Calculated properties

When monoclinic Ca1 Mg4 Sc1 [C2/m, no. 12] is calculated with r²SCAN, the states at the Fermi level per eV per atom of its element (Ca 3d) is 0.57 and the states at the Fermi level per eV per atom of its element (Sc 3d) is 1.59.

We ran r²SCAN on Hf3TiSb2 [Immm] and found that its electrons per atom (filled shells, Sb 5p) is 3.6 and its band centre from the Fermi level (filled shells, Sb 5p) is -4.19 eV.